Computed values

| Formula | Space group | System | Functional | Remark | Bader charge of the B atom (defect charge +3) [e] | Bader charge of the B atom (defect charge 0) [e] | Bader charge of the B atom (defect charge -1) [e] | Bader charge of the B atom (defect charge -2) [e] |
|---|---|---|---|---|---|---|---|---|
| MgZnSe2 | P-4m2 | B on Se's site, an ordered alloy | r2SCAN+rVV10 | this charge state isn't settled | -0.20 | -0.89 | -1.25 | -1.51 |